With r²SCAN+rVV10, we obtain for PbTe (space group I4/mmm) a distance to the next valence band of 1.49 eV.

With DFT-r2SCAN, we obtain for RbCuF4 (space group P21/c) a distance to the next valence band of 0.36 eV.